DFT results

With r2SCAN+rVV10 with HSE06 band edges, we obtain for ZrSeS on MoSe2 (remark: this method failed a lab check: barrier for holes) a hole barrier from the lower sheet into the upper of 0.597 eV.
With r2SCAN+rVV10 with HSE06 band edges, we obtain for InOCl/MoO3 bilayer (remark: this method failed a lab check: barrier for holes) a hole barrier from the lower sheet into the upper of -0.864 eV.
Calculations on MoSeTe on PtS2 with r2SCAN+rVV10 with HSE06 band edges (remark: this method failed a lab check: barrier for holes) yield a hole barrier from the lower sheet into the upper of -1.78 eV.
Calculations on PtTe2/GaGeTe bilayer with r2SCAN+rVV10 with HSE06 band edges (remark: this method failed a lab check: barrier for holes) yield a hole barrier from the lower sheet into the upper of -0.833 eV.
With r2SCAN+rVV10 with HSE06 band edges, we obtain for CaFI/PtSe2 bilayer (remark: this method failed a lab check: barrier for holes) a hole barrier from the lower sheet into the upper of 1.24 eV.
With r2SCAN+rVV10 with HSE06 band edges, we obtain for MoTe2/WTeSe bilayer (remark: this method failed a lab check: barrier for holes) a hole barrier from the lower sheet into the upper of -0.279 eV.
With r2SCAN+rVV10 with HSE06 band edges, we obtain for ZrSeS/PdSe2 bilayer (remark: this method failed a lab check: barrier for holes) a hole barrier from the lower sheet into the upper of 0.204 eV.
With r2SCAN+rVV10 with HSE06 band edges, we obtain for CdCl2/SnSe2 bilayer (remark: this method failed a lab check: barrier for holes) a hole barrier from the lower sheet into the upper of 2.44 eV.
Calculations on GeH on MoS2 with r2SCAN+rVV10 with HSE06 band edges (remark: this method failed a lab check: barrier for holes) yield a hole barrier from the lower sheet into the upper of -1.14 eV.
Calculations on GaS/MoTe2 bilayer with r2SCAN+rVV10 with HSE06 band edges (remark: this method failed a lab check: barrier for holes) yield a hole barrier from the lower sheet into the upper of 1.75 eV.
Calculations on YOI/ZrNBr bilayer with r2SCAN+rVV10 with HSE06 band edges (remark: this method failed a lab check: barrier for holes) yield a hole barrier from the lower sheet into the upper of -0.165 eV.
Calculations on BiBrTe/SnS2 bilayer with r2SCAN+rVV10 with HSE06 band edges (remark: this method failed a lab check: barrier for holes) yield a hole barrier from the lower sheet into the upper of -1.41 eV.
Calculations on HfS2/PtTeSe bilayer with r2SCAN+rVV10 with HSE06 band edges (remark: this method failed a lab check: barrier for holes) yield a hole barrier from the lower sheet into the upper of 1.19 eV.
Calculations on WSi2N4/InSe bilayer with r2SCAN+rVV10 with HSE06 band edges (remark: this method failed a lab check: barrier for holes) yield a hole barrier from the lower sheet into the upper of -0.747 eV.
Calculations on PbO/BiOI bilayer with r2SCAN+rVV10 with HSE06 band edges (remark: this method failed a lab check: barrier for holes) yield a hole barrier from the lower sheet into the upper of -1.39 eV.
With r2SCAN+rVV10 with HSE06 band edges, we obtain for CdBr2/ZrSeS bilayer (remark: this method failed a lab check: barrier for holes) a hole barrier from the lower sheet into the upper of 1.63 eV.
Calculations on PtTeSe/MoSeS bilayer with r2SCAN+rVV10 with HSE06 band edges (remark: this method failed a lab check: barrier for holes) yield a hole barrier from the lower sheet into the upper of -0.624 eV.
Calculations on WSi2N4/PtSeTe bilayer with r2SCAN+rVV10 with HSE06 band edges (remark: this method failed a lab check: barrier for holes) yield a hole barrier from the lower sheet into the upper of 0.952 eV.
With r2SCAN+rVV10 with HSE06 band edges, we obtain for W0.75Mo0.25S2/MoTe2 bilayer (remark: this method failed a lab check: barrier for holes) a hole barrier from the lower sheet into the upper of 0.835 eV.
Calculations on WSe2 on Sb2Te3 with r2SCAN+rVV10 with HSE06 band edges (remark: this method failed a lab check: barrier for holes) yield a hole barrier from the lower sheet into the upper of 0.0903 eV.
With r2SCAN+rVV10 with HSE06 band edges, we obtain for PtTe2/In2Se3-oct bilayer (remark: unreliable, as it has next to no gap; this method failed a lab check: barrier for holes) a hole barrier from the lower sheet into the upper of -1.94 eV.
Calculations on phosphorene/ZrSSe bilayer with r2SCAN+rVV10 with HSE06 band edges (remark: this method failed a lab check: barrier for holes) yield a hole barrier from the lower sheet into the upper of -0.859 eV.
With r2SCAN+rVV10 with HSE06 band edges, we obtain for Bi2Se3 on GaS (remark: this method failed a lab check: barrier for holes) a hole barrier from the lower sheet into the upper of -0.513 eV.
With r2SCAN+rVV10 with HSE06 band edges, we obtain for PtSTe on PdS2 (remark: this method failed a lab check: barrier for holes) a hole barrier from the lower sheet into the upper of -1.19 eV.